C10H18N8NiO2 (P-1); r2SCAN + spin-orbit coupling; r2SCAN gap with the coupling: 1.55 eV
C12H16CaCl2N4O4 (C2/c); r2SCAN + spin-orbit coupling; r2SCAN gap with the coupling: 3.92 eV